{"formula": "Hf4AlP", "sg": "I422", "xc": "DFT (PBEsol)", "room-temperature resistivity [μΩ cm]": 32.3}
{"formula": "BSe", "sg": "R-3m", "case": "at 1.5 GPa", "xc": "rev-vdW-DF2", "remark": "without LO-TO splitting", "highest-frequency Γ mode without LO–TO splitting [1/cm]": 1036}
{"formula": "strontium hexafluoroplumbate", "sg": "P312", "xc": "DFT (PBEsol)", "Voigt–Reuss–Hill shear modulus [GPa]": 10.27, "E_VRH [GPa]": 26.17, "elastic constant C11 [GPa]": 21.57, "elastic constant C12 [GPa]": 12.56, "elastic constant C13 [GPa]": 19.96}
{"formula": "MgNaO4V", "sg": "Cmcm", "xc": "HSE06 hybrid DFT", "calculated min. direct gap [eV]": 5.285}
{"formula": "InO2Rb", "sg": "R-3m", "case": "keeping the KInO2 lattice", "xc": "PBEsol+D3", "calculated band gap [eV]": 2.42}
{"formula": "CTaW", "sg": "Cm", "xc": "r2SCAN meta-GGA", "cell volume per atom [Å³/atom]": 13.1}
{"formula": "GePbS2Sn4Te4", "sg": "Cm", "xc": "HSE06 hybrid DFT", "calculated min. direct gap [eV]": 0.416}
{"formula": "Bi4CdIn4S", "sg": "R3m", "xc": "PET-OMAD-S (machine-learned potential)", "bulk modulus B0 [GPa]": 36}